DFT results

CaTi2N3 in Immm, orthorhombic, (0 1 0)-oriented surface by r2SCAN meta-GGA -> surface energy γ 1.28 J m-2
Ti2AsPo2 in R-3m by r2SCAN+rVV10 -> theoretical density 8.02 g/cm^3, ΔE vs. competing phases -16 meV atom⁻¹, cohesive energy 4.33 eV atom⁻¹, total density of states (TDOS) at E_F 0.48 per eV per atom